DFT (PBE) run on TiSi3O8 (space group R-3m), R3m order with 12% unlike pairs finished: calculated VBM–CBM gap = 3.1 eV
DFT (PBE) run on pre-perovskite PbTiO3 finished: calculated VBM–CBM gap = 2.4 eV
r2SCAN meta-GGA run on rock-salt PbS finished: calculated VBM–CBM gap = 0.7 eV; vs lab value: band gap = 0.41 eV (direct)
r2SCAN meta-GGA run on GaSbSe3, 2D form finished: calculated VBM–CBM gap = 0.0 eV
DFT (PBEsol) run on ordered SnS1.5Se0.5 (space group Imm2), under biaxial strain of +0.75% in the (001) plane finished: calculated VBM–CBM gap = 0.6 eV
LDA (VWN) run on FeB-type TiSi (space group Pnma), +3.6% shear strain between [100] and [010] finished: calculated VBM–CBM gap = 0.0 eV; vs lab value: unstrained TiSi (Pnma): band gap = 0 eV (metallic, no gap)
HSE06@PBE run on In5AlP6 (space group Pm), under biaxial strain of -1% in the (001) plane finished: calculated VBM–CBM gap = 1.5 eV
DFT (PBEsol) run on V2STe2 (space group P-6m2), ↑↓↑↓ spin stacking of (0001) planes finished: calculated VBM–CBM gap = 0.0 eV